amorphous InGaZnO_x (In/Ga/Zn molar ratio 1/1/2), Ga atom (bonded to 4 O at 1.81 to 1.86 Å), sample 8, generated by quenching, no defect introduced by HSE06 on r²SCAN geometries (remark: such values missed their lab check; a learned potential made the glass) → ⁷¹Ga NMR quadrupolar coupling parameter C_Q 9.8 MHz
InGaZnO4 in a low-density amorphous state at 5.24 g/cm³, Ga atom (bonded to 4 O; 3.77 Å from the defect) at an O vacancy with one H 2.1 Å away (charge -1; as H on metal; the missing O was bonded to 2 Ga and 1 Zn; the metals nearest to the vacant site are Ga at 1.4 Å, Ga at 1.4 Å, Zn at 1.9 Å, Ga at 3.8 Å and In at 3.8 Å) by HSE06 on r²SCAN geometries (remark: such values missed their lab check; a learned potential made the glass; metals trap two of the electrons, and in HSE06 such forms are almost never as stable as charge +1) → ⁷¹Ga NMR quadrupolar coupling parameter C_Q -15.8 MHz
amorphous In-Ga-Zn oxide (In:Ga:Zn = 2:1:2), Ga atom (bonded to 4 O at 1.80 to 1.88 Å), defect-free, quenched sample 6 by HSE06 on r²SCAN geometries (remark: such values missed their lab check; a learned potential made the glass) → ⁷¹Ga NMR quadrupolar coupling parameter C_Q -16.7 MHz
non-crystalline Ga-Zn oxide of metal composition Ga:Zn = 5:1, Ga atom (bonded to 5 O at 1.93 to 1.99 Å), sample 4, generated by quenching, no defect introduced by r²SCAN (remark: such values missed their lab check; a learned potential made the glass) → ⁷¹Ga NMR quadrupolar coupling parameter C_Q 22.8 MHz, electric-field-gradient (EFG) asymmetry η 0.39
amorphous InGaZnO_x (In/Ga/Zn molar ratio 3/2/1), Ga atom (bonded to 4 O at 1.84 to 1.89 Å), sample 5, generated by quenching, no defect introduced by r²SCAN (remark: such values missed their lab check; a learned potential made the glass) → ⁷¹Ga NMR quadrupolar coupling parameter C_Q 7.2 MHz, electric-field-gradient (EFG) asymmetry η 0.65
non-crystalline In-Ga oxide of metal composition In:Ga = 1:5, Ga atom (bonded to 4 O; 3.92 Å from the defect) at an O vacancy (charge +2; the missing O was bonded to 3 Ga; nearest metals Ga at 1.8 Å, Ga at 2.0 Å, Ga at 2.3 Å, Ga at 2.5 Å and Ga at 3.2 Å) by r²SCAN (remark: such values missed their lab check; a learned potential made the glass; includes a lasting rearrangement of the glass) → ⁷¹Ga NMR quadrupolar coupling parameter C_Q -18.8 MHz, electric-field-gradient (EFG) asymmetry η 0.65
amorphous InGaZnO_x (In/Ga/Zn molar ratio 4/1/1), Ga atom (bonded to 4 O; 3.26 Å from the defect) at an O vacancy (charge 0; the missing O was bonded to 2 In, 1 Ga and 1 Zn; nearest metals Zn at 1.7 Å, Ga at 1.7 Å, In at 2.4 Å, In at 2.4 Å and Ga at 3.3 Å) by r²SCAN (remark: such values missed their lab check; a learned potential made the glass) → ⁷¹Ga NMR quadrupolar coupling parameter C_Q 16.3 MHz, electric-field-gradient (EFG) asymmetry η 0.26
Ga2O3 in the amorphous phase, Ga atom (bonded to 5 O; 3.42 Å from the defect) at interstitial H (charge -1; as H on metal; nearest metals Ga at 1.7 Å, Ga at 1.8 Å, Ga at 2.6 Å, Ga at 2.9 Å and Ga at 3.2 Å) by r²SCAN (remark: such values missed their lab check; a learned potential made the glass; usually not the lowest form at this charge) → ⁷¹Ga NMR quadrupolar coupling parameter C_Q 18.0 MHz, electric-field-gradient (EFG) asymmetry η 0.86
non-crystalline In-Ga oxide of metal composition In:Ga = 1:2, Ga atom (bonded to 4 O; 3.67 Å from the defect) at interstitial H (charge -1; as a hydroxyl; nearest metals Ga at 2.5 Å, Ga at 2.5 Å, Ga at 2.5 Å, Ga at 2.6 Å and In at 2.8 Å) by HSE06 on r²SCAN geometries (remark: such values missed their lab check; a learned potential made the glass; metals trap two of the electrons, and in HSE06 such forms are almost never as stable as charge +1; includes a lasting rearrangement of the glass) → ⁷¹Ga NMR quadrupolar coupling parameter C_Q 15.1 MHz
amorphous InGaZnO_x (In/Ga/Zn molar ratio 2/3/1), Ga atom (bonded to 4 O; 3.35 Å from the defect) at interstitial H (charge -1; as a hydroxyl; nearest metals Zn at 2.4 Å, Zn at 2.5 Å, In at 2.6 Å, Ga at 2.9 Å and Ga at 3.3 Å) by LAK on r²SCAN geometries (remark: such values missed their lab check; a learned potential made the glass; metals trap two of the electrons, and in HSE06 such forms are almost never as stable as charge +1; includes a lasting rearrangement of the glass) → ⁷¹Ga NMR quadrupolar coupling parameter C_Q 8.5 MHz
amorphous InGaZnO_x (In/Ga/Zn molar ratio 2/1/3), Ga atom (bonded to 4 O at 1.82 to 1.89 Å), sample 6, generated by quenching, no defect introduced by HSE06 on r²SCAN geometries (remark: such values missed their lab check; a learned potential made the glass) → ⁷¹Ga NMR quadrupolar coupling parameter C_Q 15.0 MHz
amorphous Ga-Zn oxide (Ga:Zn = 2:1), Ga atom (bonded to 4 O; 3.57 Å from the defect) at interstitial H (charge -1; as H on metal; nearest metals Ga at 1.6 Å, Ga at 2.5 Å, Ga at 2.9 Å, Ga at 3.0 Å and Ga at 3.2 Å) by LAK on r²SCAN geometries (remark: such values missed their lab check; a learned potential made the glass; usually not the lowest form at this charge) → ⁷¹Ga NMR quadrupolar coupling parameter C_Q -16.9 MHz
amorphous In-Ga oxide (In:Ga = 2:1), Ga atom (bonded to 4 O; 3.74 Å from the defect) at an O vacancy (charge +2; the missing O was bonded to 3 In; nearest metals In at 1.8 Å, In at 2.1 Å, In at 2.5 Å, In at 3.3 Å and Ga at 3.3 Å) by r²SCAN (remark: such values missed their lab check; a learned potential made the glass; includes a lasting rearrangement of the glass) → ⁷¹Ga NMR quadrupolar coupling parameter C_Q -7.7 MHz, electric-field-gradient (EFG) asymmetry η 0.87
amorphous InGaZnO_x (In/Ga/Zn molar ratio 1/4/1), Ga atom (bonded to 4 O; 2.62 Å from the defect) at an O vacancy (charge 0; the missing O was bonded to 1 In, 1 Ga and 1 Zn; nearest metals In at 2.3 Å, Zn at 2.3 Å, Ga at 2.6 Å, Ga at 2.6 Å and Zn at 3.2 Å) by r²SCAN (remark: such values missed their lab check; a learned potential made the glass; it may ionize in a larger cell; includes a lasting rearrangement of the glass) → ⁷¹Ga NMR quadrupolar coupling parameter C_Q 25.6 MHz, electric-field-gradient (EFG) asymmetry η 0.29
amorphous InGaZnO_x (In/Ga/Zn molar ratio 1/2/1), Ga atom (neighbours O at 1.79, 1.84 and 1.91 Å; H at 1.61 Å; nearest metal Ga at 2.82 Å; 1.61 Å from the defect) at an O vacancy holding one H (charge +1; as H on metal; the missing O was bonded to 1 In and 2 Ga; nearest metals Ga at 1.9 Å, In at 2.1 Å, Ga at 2.4 Å, Zn at 2.8 Å and In at 3.6 Å) by LAK on r²SCAN geometries (remark: such values missed their lab check; a learned potential made the glass) → ⁷¹Ga NMR quadrupolar coupling parameter C_Q 20.0 MHz, electric-field-gradient (EFG) asymmetry η 0.78
non-crystalline Ga-Zn oxide of metal composition Ga:Zn = 1:1, Ga atom (bonded to 4 O; 3.11 Å from the defect) at interstitial H (charge +1; as a hydroxyl; nearest metals Ga at 2.4 Å, Zn at 2.6 Å, Ga at 2.7 Å, Zn at 2.9 Å and Ga at 3.1 Å) by LAK on r²SCAN geometries (remark: such values missed their lab check; a learned potential made the glass) → ⁷¹Ga NMR quadrupolar coupling parameter C_Q 8.8 MHz
amorphous Ga-Zn oxide (Ga:Zn = 1:5), Ga atom (bonded to 5 O; to 4 O without the defect; 2.63 Å from the defect) at interstitial H (charge -1; as a hydroxyl; nearest metals Zn at 2.4 Å, Zn at 2.4 Å, Zn at 2.5 Å, Ga at 2.6 Å and Zn at 2.8 Å) by HSE06 on r²SCAN geometries (remark: such values missed their lab check; a learned potential made the glass; metals trap two of the electrons, and in HSE06 such forms are almost never as stable as charge +1; the sign means little, as η is near 1) → ⁷¹Ga NMR quadrupolar coupling parameter C_Q -15.2 MHz
amorphous In-Ga oxide (In:Ga = 1:1), Ga atom (bonded to 4 O; 3.72 Å from the defect) at interstitial H (charge -1; as H on metal; nearest metals In at 1.8 Å, In at 2.0 Å, Ga at 3.1 Å, Ga at 3.5 Å and Ga at 3.7 Å) by LAK on r²SCAN geometries (remark: such values missed their lab check; a learned potential made the glass; usually not the lowest form at this charge) → ⁷¹Ga NMR quadrupolar coupling parameter C_Q -14.7 MHz
non-crystalline Ga-Zn oxide of metal composition Ga:Zn = 1:2, Ga atom (bonded to 4 O; 2.78 Å from the defect) at interstitial H (charge -1; as a hydroxyl; nearest metals Ga at 2.5 Å, Zn at 2.6 Å, Zn at 2.7 Å, Zn at 2.8 Å and Ga at 2.8 Å) by LAK on r²SCAN geometries (remark: such values missed their lab check; a learned potential made the glass; metals trap two of the electrons, and in HSE06 such forms are almost never as stable as charge +1; the sign means little, as η is near 1) → ⁷¹Ga NMR quadrupolar coupling parameter C_Q 18.7 MHz
amorphous InGaZnO_x (In/Ga/Zn molar ratio 10/1/1), Ga atom (bonded to 5 O; 3.99 Å from the defect) at an O vacancy with one H 3.6 Å away (charge -1; as H on metal; the missing O was bonded to 3 In and 1 Zn; the metals nearest to the vacant site are In at 1.7 Å, In at 2.0 Å, In at 2.3 Å, In at 3.5 Å and In at 3.9 Å) by r²SCAN (remark: such values missed their lab check; a learned potential made the glass; it may ionize in a larger cell; metals trap two of the electrons, and in HSE06 such forms are almost never as stable as charge +1) → ⁷¹Ga NMR quadrupolar coupling parameter C_Q 16.4 MHz, electric-field-gradient (EFG) asymmetry η 0.13
amorphous InGaZnO_x (In/Ga/Zn molar ratio 1/3/6), Ga atom (bonded to 5 O; 3.46 Å from the defect) at an O vacancy (charge 0; the missing O was bonded to 4 Zn; nearest metals Zn at 1.6 Å, Zn at 1.8 Å, Zn at 1.9 Å, Zn at 2.6 Å and Ga at 3.5 Å) by r²SCAN (remark: such values missed their lab check; a learned potential made the glass) → ⁷¹Ga NMR quadrupolar coupling parameter C_Q -7.3 MHz, electric-field-gradient (EFG) asymmetry η 0.80